LaKSe2 (R-3m, no. 166) by GW (G0W0@r2SCAN) => calculated smallest valence-to-conduction band gap at the same k-point 3.974 eV
CdPb2S3 (Amm2, no. 38) by r2SCAN => calculated smallest valence-to-conduction band gap at the same k-point 1.091 eV
monoclinic benzene (C6H6) (P21/c), +1.5% biaxial strain in the (001) plane by HSE06+D3 => calculated smallest valence-to-conduction band gap at the same k-point 5.441 eV, E_strained − E_unstrained -0.114 meV per atom, average in-plane stress (σ_xx + σ_yy)/2 (tensile > 0) 0.131 GPa
CH2N4 (P1, no. 1) by HSE12s => calculated smallest valence-to-conduction band gap at the same k-point 6.956 eV
SrMoO4 (I41/amd) by HSE06 => calculated smallest valence-to-conduction band gap at the same k-point 5.551 eV, isotropic shear modulus μ (Hill approximation) 23.34 GPa, Young's modulus E in the Hill approximation 62.35 GPa, C11 120.4 GPa, C12 20.18 GPa, C13 37.47 GPa; vs measured: SrMoO4 (I41/a): shear modulus 33 GPa, Young's modulus 87 GPa
BiOBr, freestanding sheet by PBEsol => calculated smallest valence-to-conduction band gap at the same k-point 2.951 eV
SrLa2Se2F4 (I4/mmm), on the lattice of SrLa2S2F4 by HSEsol => calculated smallest valence-to-conduction band gap at the same k-point 1.957 eV
MgCd3S2Te2 (Pmm2, no. 25), +0.8% (100) biaxial strain by PBEsol => calculated smallest valence-to-conduction band gap at the same k-point 0.761 eV